Simulation summary

1. (110)-oriented MoTa surface in No. 47, 11.7 Å thick layer: LDA N(E) within ~0.2 eV of E<sub>F</sub> 0.742 states/eV per atom
2. L12 Pd<sub>3</sub>Ti, substitutional scandium impurity at the titanium site (Sc<sub>Ti</sub>), 11.1% Sc-doped: r2SCAN-L (remark: doubtful: the average over energy may be far from the value at the Fermi level itself, and can even change the other way) N(E) within ~0.4 eV of E<sub>F</sub> 0.604 states/eV per atom
3. (100)-oriented Au<sub>3</sub>Sc surface in No. 59, 9.6 Å thick layer: HSE03 N(E) within ~0.2 eV of E<sub>F</sub> 0.392 states/eV per atom
4. ordered Hf<sub>0.5</sub>Zr<sub>0.25</sub>Ti<sub>0.25</sub>Te<sub>2</sub>, neutral vacancy on the tellurium sublattice (V<sub>Te</sub>) (next to 2 Hf and 1 Ti) in a sheet, 36-atom cell, μ<sub>i</sub> = μ<sub>i</sub>(pure element): PBEsol E<sub>f</sub> 2.2 eV
5. Sc4PdAg3 in P4/mmm: r2SCAN+SOC (remark: doubtful: it includes the strain energy of another functional's geometry) enthalpy of formation -0.4 eV per atom
6. (10-10)-oriented AsIrZr surface in No. 189, 22.7 Å thick layer: r²SCAN workfunction 3.7 eV
7. (100)-oriented Sc<sub>5</sub>Si<sub>2</sub>Te<sub>2</sub> surface in No. 64, 14.2 Å thick layer: HSE06 N(E) within ~0.2 eV of E<sub>F</sub> 0.713 states/eV per atom
8. (110)-oriented InV<sub>2</sub> surface in No. 139, 4.5 Å thick layer: LDA N(E) within ~0.2 eV of E<sub>F</sub> 1.302 states/eV per atom